Simulation summary

half-Heusler ScNiSb was studied in r²SCAN, where its shear modulus equals 74 GPa and its Young's modulus equals 183 GPa. Zr3Ta2Ga3C (space group Cmcm) was studied in r²SCAN, where its shear modulus equals 89 GPa and its Young's modulus equals 222 GPa. Within r²SCAN, Ca2Bi2O7 (space group P3121) is found to have a shear modulus of 65 GPa and a Young's modulus of 164 GPa. Within r²SCAN, AcZr2N3 (space group P-3m1) is found to have a shear modulus of 133 GPa and a Young's modulus of 323 GPa. Within r²SCAN, NiGeTe (space group P213) is found to have a shear modulus of 51 GPa and a Young's modulus of 131 GPa. Within r²SCAN, LiLa2YTa2O8F4 (space group C2/c) is found to have a shear modulus of 52 GPa and a Young's modulus of 138 GPa. Within r²SCAN, Ca3Al2P4 (space group C2/c) is found to have a shear modulus of 39 GPa and a Young's modulus of 98 GPa. Within r²SCAN, La2RhTaO7 (space group Imma) is found to have a shear modulus of 89 GPa and a Young's modulus of 230 GPa. La6AgSb5 (space group I4/mmm) was studied in r²SCAN, where its shear modulus equals 29 GPa and its Young's modulus equals 74 GPa. Within r²SCAN, CuZr2(AsO4)3 (space group R-3c) is found to have a shear modulus of 19 GPa and a Young's modulus of 53 GPa. ScNb2AlB4 (space group P63/mmc) was studied in r²SCAN, where its shear modulus equals 178 GPa and its Young's modulus equals 412 GPa. Within PBEsol, BiPd2RhTe2 (space group Pnma) is found to have a shear modulus of 29 GPa and a Young's modulus of 80 GPa. Within r²SCAN, gallium orthotantalate (space group Pbcn) is found to have a shear modulus of 125 GPa and a Young's modulus of 321 GPa. Within r²SCAN, Ba2GaVN4 (space group Cmc21) is found to have a shear modulus of 17 GPa and a Young's modulus of 48 GPa. HfZr2Al12C12 (space group P3m1) was studied in r²SCAN, where its shear modulus equals 119 GPa and its Young's modulus equals 292 GPa. Ni5AlSiTe2 (space group I4mm) was studied in r²SCAN, where its shear modulus equals 48 GPa and its Young's modulus equals 126 GPa.